[MGGAC] AlYN₂ (space group P3m1): directionally averaged hole effective mass (harmonic mean) = 1.881 m_0
[DFT-r2SCAN] GaInScYN₄ (space group Pm): directionally averaged hole effective mass (harmonic mean) = 1.192 m_0, maximum zone-centre phonon frequency ω_max of the modelled cell = 636.7 cm^-1, mixing enthalpy with respect to Amm2 Sc₂InGaN₄ and Amm2 Y₂InGaN₄ = 14.09 meV/atom
[DFT-r2SCAN] ordered Mg₀.₅Zn₀.₅CN₂ (space group R-3m), (1+1) SL: directionally averaged hole effective mass (harmonic mean) = 1.278 m_0
[DFT-PBEsol] YAuSe2 (space group R-3m): directionally averaged hole effective mass (harmonic mean) = 0.387 m_0, Hill-averaged shear modulus GH = 7.13 GPa, E_Hill = 20.43 GPa, elastic stiffness coefficient c11 = 53.25 GPa, elastic stiffness coefficient c12 = 28.68 GPa
[optB88-vdW] ordered LiAl₀.₅In₀.₅Se₀.₅S₁.₅ (space group P1) (remark: doubtful): directionally averaged hole effective mass (harmonic mean) = 0.732 m_0
[DFT-r2SCAN] MgLaNS (space group P4/mmm) (remark: doubtful): directionally averaged hole effective mass (harmonic mean) = 0.579 m_0
[DFT-PBEsol] ordered CaGa₂Se₃.₅S₀.₅ (space group Pm) (remark: doubtful): directionally averaged hole effective mass (harmonic mean) = 0.596 m_0
[BEEF-vdW] Mn₂SrF₆ (space group P-31m) (remark: doubtful): directionally averaged hole effective mass (harmonic mean) = 5.976 m_0